When Al₂PBi (space group I-42d) (uniaxial strain ε = -1.5% along [001]) is calculated with DFT (r2SCAN), the lattice constant a is 5.942 Å, the lattice constant c is 11.50 Å, the density is 4.809 g/cm³, the mean distance to the nearest neighbour is 2.475 Å, the shortest distance from Bi to its first shell of neighbours is 2.718 Å and the longest distance from Bi to its first shell of neighbours is 2.718 Å. We ran PET-MAD-S 1.6 (machine-learned potential) on ordered Cd₀.₆Zn₀.₄Se₀.₂S₀.₂Te₀.₆ (space group Cm) and found that its formation energy is -0.65 eV per atom.